transition-state theory on optB88-vdW//r²SCAN+rVV10 (no better than guessing on published processes) predicts that the initial uptake of tricarbonyl(cycloheptatriene)molybdenum after the inhibitor pyridine (100 Pa; a layer with a one-molecule gap in each cell wherever it stays) on bare Mo(110) against amorphous Si3N4 having 4.3 NH2 and 4.3 NH sites per nm² (precursor at 10 Pa) (remark: r2SCAN+rVV10 missed its lab check on sticking probabilities; first steps on ideal surfaces, not a film's selectivity; one patch of a glass that a learned potential made; the slab has a lower form; this approach missed its lab check on selectivity; uptake on Mo(110) is rough) has a log10[uptake rate on Mo(110) / uptake rate on Si3N4] at 150 °C of -3.8, a log10[uptake rate on Mo(110) / uptake rate on Si3N4] at 250 °C of -3.4 and a log10[uptake rate on Mo(110) / uptake rate on Si3N4] at 350 °C of -3.1.